Calculated properties

| crystal | space group | system | theory | remark | result |
|---|---|---|---|---|---|
| Ta2Nb7 | C2/m | -1% biaxial strain in the (100) plane | PET-MAD-S 1.6 (machine-learned potential) | - | cell volume per atom 18.1 A^3/atom |
| RuRh2Zn | I-4m2 | - | DFT (PBEsol) | - | softest optical mode frequency at q = 0 (negative if unstable) 166.8 cm^-1; phonon contribution to the basal-plane electrical resistivity at room temperature 12.90 micro-ohm cm; phonon-limited electrical resistivity ρc at room temperature 26.62 micro-ohm cm; λep 0.361; electron mean free path λ (300 K) 5.185 nm |
| Sr2MgCd3In2Sn2 | C2, no. 5 | - | DFT (PBEsol) | - | cell volume per atom 26.8 A^3/atom |
| SrZn2GaSn | Imm2 | - | hybrid DFT (HSE06) | - | cell volume per atom 22.5 A^3/atom |
| BiSbS3 | Pmn2_1, no. 31 | - | SevenNet-0+D3(BJ) (machine-learned potential) | - | ΔEf -0.44 eV per atom |
| Mg2CdZn2Te5 | I-4m2, no. 119 | - | hybrid DFT (HSE06) | - | ΔEf -0.77 eV per atom |
| MgHg7SSe7 | P3m1, no. 156 | at the lattice parameters of MgCd7SSe7 | HLE17 | doubtful: so small a gap may close between the k-points | theoretical VBM–CBM gap 0.08 eV |
| WMoS4 | P-6m2 | -2% uniaxial strain along [11-20] | GFN1-xTB (tight binding) | doubtful: it relaxed to a cell whose proportions differ from the given one's by over 8% | energy relative to the unstrained structure 3.808 meV atom⁻¹; uniaxial stress (+ tensile, − compressive) -3.626 GPa |
| SnZnO2 | P6_3mc, no. 186 | - | r2SCAN+rVV10 | - | conduction-band effective mass 0.44 mₑ |
| CoNi3Ga4Ge4 | I-42m, no. 121 | - | PET-OMat-S (machine-learned potential) | - | Hill-averaged shear modulus GH 47.60 GPa; VRH-averaged elastic modulus E 124.2 GPa; maximum phonon frequency at Γ (simulation cell) 261.0 cm^-1; ΔH_mix relative to CoGaGe (P4/nmm) and NiGaGe (P4/nmm) 5.774 meV atom⁻¹; ν (Hill average) 0.305; aggregate compressional wave velocity VP 4.756 km s⁻¹ |
| Ti6LiZn2Sn3 | C2/m, no. 12 | - | DFT (PBEsol) | - | ΔEf -0.30 eV per atom |
| Mg2Pb4Se5Te | P3m1, no. 156 | - | DFT (r2SCAN) | - | orientationally averaged effective hole mass (harmonic average) 0.798 mₑ |
| InAlTe2 | C2/m, no. 12 | - | DFT-LDA | - | cell volume per atom 34.6 A^3/atom |
| Zr3O | R-3c, no. 167 | - | DFT-LDA | - | average DOS within approximately ±0.2 eV of the Fermi level 0.455 states/eV per atom |
| ScAgTe2 | P-4m2, no. 115 | - | LDA (VWN) | - | theoretical Eg^dir 1.893 eV |
| Ta2MoWS8 | P1, no. 1 | - | rVV10 | - | average DOS within approximately ±0.4 eV of the Fermi level 0.491 states/eV per atom; Hill-averaged shear modulus GH 34.18 GPa; VRH-averaged elastic modulus E 85.42 GPa; maximum phonon frequency at Γ (simulation cell) 386.1 cm^-1; ΔH_mix relative to TaWS4 (Cm) and TaMoS4 (Cm) -0.792 meV atom⁻¹; ν (Hill average) 0.250 |